At the r2SCAN+rVV10 level, FeNbTe3 (P21/m) shows a volume of 26.8 Å³ per atom.
According to r2SCAN+U, the (001) surface of Cu₂VO₃(AsO₄) (Cm, #8) (remark: may be polar) has a surface energy of 0.73 J/m².
According to r2SCAN+D4, yttrium hypocarbide electride has an elongation of the equilibrium shape of 1, a flatness of the equilibrium shape of 1.31, a mean surface energy of the equilibrium shape of 1.07 J/m² and a formation energy of a 5 nm particle of -0.215 eV per atom.
At the r2SCAN+rVV10 level, Li₈As₂Se (R-3m, #166) shows a density of 2.61 g/cm³, an energy above competing phases of 9 meV/atom and a cohesive energy of 2.95 eV/atom.
At the r2SCAN+U level, BaCu₃Sn₄O₁₂ (Im-3, #204) shows a volume of 11.6 Å³ per atom.
At the the study of a defect in HSE06 (with r2SCAN's lattice and size correction) level, a native O interstitial in titanium(IV) oxide-II shows a defect's donor level by HSE06, below the conduction-band bottom of 2.56 eV, a defect's acceptor level by HSE06, above the valence-band top of 2.67 eV and a defect's deepest level by HSE06, from the nearer band edge of 1.65 eV.
According to r2SCAN, titanium trisulphide (TiS₃) (P2₁/m, #11) has an electronic permittivity by r2SCAN of 9.72.
At the r2SCAN level, Fe₂Al (C2/m, #12) shows a shear modulus of 44 GPa and a Young's modulus of 121 GPa.